{"compound": "In2O3(001) (bixbyite, Ia-3) with an amorphous Al2O3 overlayer", "system": "O atom (bonded to 3 Al at 1.73 to 1.90 Å; 2.2 Å from the defect's centre; 2.4 Å into the amorphous Al2O3 from the interface) at an O vacancy (charge 0; 1.9 Å into the amorphous Al2O3 from the interface) in a stack", "method": "PBEsol ΔSCF on HSE06 geometries", "remark": "atoms' shifts narrowly missed their lab check; one small model of the interface; includes this model's interface dipole", "core-level O 1s binding-energy shift (relative to the mean line inside the bixbyite In2O3 without the defect) [eV]": 0.84, "initial-state part of the O 1s shift (relative to the mean line inside the bixbyite In2O3 without the defect) [eV]": -0.34, "final-state (screening) part of the O 1s shift (relative to the mean line inside the bixbyite In2O3 without the defect) [eV]": 1.18}
{"compound": "CH2CH2OH adsorbed on Mo(110) precovered with 2.9 (CH3)3CN per nm²", "system": "1.75 nm² cell", "method": "optB88-vdW//rev-vdW-DF2", "remark": "the same calculation in rev-vdW-DF2 missed its lab check on clean surfaces", "ΔE_form with CH4, H2O and H2 gases as the energy reference [eV]": 1.47}
{"compound": "Si(110):H (one H per top Si atom) plus 3.2 nm⁻² of extra H", "system": "recoil ejection of H from the surface, outermost H atom with 1 H-Si bond to the surface, 4.327 eV recoil along the outward surface normal, 1.25 nm² cell, 0 K, single trajectory", "method": "r²SCAN molecular dynamics", "maximum restoring force F_max on H [eV/Å]": 2.81, "upward displacement of the H atom at maximum force [Å]": 0.89, "ejection angle from the surface normal as the H clears the surface [°]": 45, "kinetic energy of H parallel to the surface at the moment of escape [eV]": 0.23, "instantaneous kinetic energy of the substrate atoms as the H breaks clear [eV]": 0.08, "largest substrate-atom displacement u_max at the instant the emitted H gets clear [Å]": 0.24}
{"compound": "o-HfO2", "space_group": "Pca21", "system": "nearest-neighbor Ti_Hf–H_i pair, charge -2, spin 1/2, about C1 symmetry, nucleus: Ti with 7 O at 2.08 to 2.47 Å, part of the defect and with the most spin", "method": "DD-PBE0 on HSE06 geometries", "remark": "transition-metal guests' couplings missed their lab check; the electron may be partly the host's own; the orbital term is left out, and may be large", "dipolar hyperfine constant T for ⁴⁷Ti (A∥ = a_iso + 2T) [MHz]": 16.6}
{"compound": "amorphous ternary oxide containing indium and zinc in a mole ratio of 5 to 1", "system": "O atom (of a hydroxyl; neighbours In at 2.18 Å (which has 6 O), In at 2.29 Å (6 O), In at 2.56 Å (6 O); H at 0.975 Å; 0.97 Å from the defect) at interstitial H (charge +1; as a hydroxyl; nearest metals Zn at 2.5 Å, In at 2.6 Å, In at 2.7 Å, In at 2.9 Å and In at 3.1 Å)", "method": "LAK on r²SCAN geometries", "remark": "such values missed their lab check; a learned potential made the glass", "¹⁷O quadrupolar coupling constant C_Q [MHz]": -5.99, "quadrupole asymmetry parameter η": 0.30}
{"compound": "bond-breaking attack by aqueous H2O2, whose O–O bond stays intact, on the Ti–O bond of the Ti-silicate model cluster Ti(OSiH3)2(OH)–OSiH3", "system": "3 additional explicit H₂O, etchant at 1 mol L⁻¹, path starting with binding of the new group at the metal center", "method": "PBE0-D3(BJ)/SMD//B3LYP-D4", "remark": "this method missed its lab check; includes the metal's uptake of water; the metal may hold too few waters; forms with a further bridge, which can be much lower, were left out", "ΔG of INT3 vs. separated reactants (bond intact, new ligand other than H2O on the metal, 25 °C) [kJ/mol]": 3.6, "Gibbs energy of the fourth intermediate relative to the separated reactants, with the bond whole and a new group other than water on the metal, 25 °C [kJ/mol]": 6.9, "Gibbs energy of the fifth intermediate relative to the separated reactants (with the bond whole and a new group other than water on the metal, 25 °C) [kJ/mol]": 1.6, "relative Gibbs energy of transition state 5 (Ti–O scission, 25 °C, separated reactants = 0) [kJ/mol]": 20.8, "relative free energy of the product complex (PC) at 25 °C, with the sum of the isolated reactants set to zero [kJ/mol]": 16.1}
{"compound": "Al-site Ti at the commensurate Al3Sc(111)/TaN(0001) heterointerface, with TaN in the WC structure type and N-terminated", "system": "substitution at the most open Al site, coverage one solute per 0.87 nm², 1 and 4 surface cells matched, relative rotation 0°, TaN strained -1.6% and -1.6%", "method": "r2SCAN", "remark": "not checked against measurements; an idealized interface, with no sites tried inside the TaN; a lower, rearranged form isn't counted", "segregation energy relative to a substitutional site in bulk Al3Sc (negative = favorable segregation) [eV]": -0.06}
{"compound": "InGaZnO4 in the amorphous phase", "system": "O atom (bonded to 1 In, 2 Ga and 1 Zn; 3.11 Å from the defect) at an O vacancy holding one H (charge -1; as H on metal; the missing O was bonded to 1 In and 2 Ga; nearest metals Ga at 1.7 Å, Ga at 1.8 Å, In at 2.4 Å, Zn at 2.8 Å and Zn at 3.2 Å)", "method": "LAK on r²SCAN geometries", "remark": "such values missed their lab check; a learned potential made the glass; metals trap two of the electrons, and in HSE06 such forms are almost never as stable as charge +1", "¹⁷O quadrupolar coupling constant C_Q [MHz]": 3.51}